Calculated properties

## monoclinic GdV(PO4)2 (C2, No. 5)
r²SCAN+U results
ΔE to next VB (same spin): 0.36 eV

## orthorhombic MnAl2O4 (Imma, No. 74)
r²SCAN+U results
ΔE to next VB (same spin): 0.00 eV

## trigonal NiCr5O9 (P-3, No. 147)
r²SCAN+U results
ΔE to next VB (same spin): 0.00 eV

## Ca2TaMoO6 (P21/m)
r²SCAN+U results
ΔE to next VB (same spin): 0.00 eV

## BaCu3V2O8(OH)2 (C2/m)
r2SCAN meta-GGA results
ΔE to next VB (same spin): 0.17 eV

## monoclinic Li4FeCr3O8 (C2/m, No. 12)
r²SCAN+U results
ΔE to next VB (same spin): 0.05 eV

## monoclinic Na2LiTiF6 (P2_1/c, No. 14)
r²SCAN+U results
ΔE to next VB (same spin): 0.00 eV

## monoclinic CuMn(SeO4)2 (C2/m, No. 12)
r²SCAN+U results
ΔE to next VB (same spin): 0.30 eV

## Cu3InO6 (Cmmm)
r2SCAN meta-GGA results
ΔE to next VB (same spin): 0.30 eV

## orthorhombic CsLuMnS3 (Cmcm, No. 63)
r²SCAN+rVV10 results
ΔE to next VB (same spin): 0.00 eV

## orthorhombic Sr2MnTiO5 (Ima2, No. 46)
r²SCAN+U results
ΔE to next VB (same spin): 0.05 eV

## CoMnGaO4 (P4122)
r²SCAN+U results
ΔE to next VB (same spin): 0.00 eV

## tetragonal Ba2Cu2Cm2Ti2O11 (P4/mmm, No. 123)
r2SCAN meta-GGA results
ΔE to next VB (same spin): 0.10 eV

## tetragonal PuP2S6 (P4_2/m, No. 84)
r²SCAN+rVV10 results
ΔE to next VB (same spin): 0.00 eV

## orthorhombic FeSc2PuO8 (Cmmm, No. 65)
r²SCAN+U results
ΔE to next VB (same spin): 0.01 eV

## monoclinic Cs2MoCl4F2 (C2/m, No. 12)
r²SCAN+U+rVV10 results
ΔE to next VB (same spin): 0.21 eV

## trigonal Na3Mo(PO4)2 (P-3m1, No. 164)
r²SCAN+U results
ΔE to next VB (same spin): 0.18 eV

## monoclinic CsTl2MoCl8 (P2/m, No. 10)
r²SCAN+U+rVV10 results
ΔE to next VB (same spin): 0.30 eV

## monoclinic Rb3Ba2RuO6 (C2/m, No. 12)
r2SCAN meta-GGA results
ΔE to next VB (same spin): 0.00 eV

## orthorhombic Li2FeBr4 (Cmmm, No. 65)
r²SCAN+U results
ΔE to next VB (same spin): 0.04 eV

## Rb2LiNiF6 (I4/mmm)
r²SCAN+U results
ΔE to next VB (same spin): 0.79 eV
depth of the opposite-spin valence-band top below the VBM: 0.73 eV

## Na2MnThSe4 (P2/m)
r²SCAN+rVV10 results
ΔE to next VB (same spin): 0.45 eV

## orthorhombic GaPaV2O8 (Cmmm, No. 65)
r2SCAN meta-GGA results
ΔE to next VB (same spin): 0.13 eV

## cubic LaRuF6 (Fm-3m, No. 225)
r2SCAN meta-GGA results
ΔE to next VB (same spin): 0.00 eV

## orthorhombic Cr5Al (Cmmm, No. 65)
r2SCAN meta-GGA results
ΔE to next VB (same spin): 0.00 eV

## rhombohedral ordered Zr0.5Ti0.5F3 (R-3m, No. 166)
r²SCAN+U results
ΔE to next VB (same spin): 0.00 eV

## monoclinic Ag2CuP2O7 (C2/c, No. 15)
r2SCAN meta-GGA results
ΔE to next VB (same spin): 0.10 eV

## Rb2NaCeBr6 (P21/c)
r²SCAN+U results
ΔE to next VB (same spin): 0.00 eV
depth of the opposite-spin valence-band top below the VBM: 1.55 eV

## NpHBr2 (P63/mmc)
r²SCAN+rVV10 results
ΔE to next VB (same spin): 0.00 eV

## monoclinic Ca2InRuO6 (P2_1/c, No. 14)
r2SCAN meta-GGA results
ΔE to next VB (same spin): 0.12 eV

## tetragonal Pr2NiO4 (I4/mmm, No. 139)
r²SCAN+U results
ΔE to next VB (same spin): 0.65 eV

## orthorhombic CsOsTeO6 (Imma, No. 74)
r2SCAN meta-GGA results
ΔE to next VB (same spin): 0.00 eV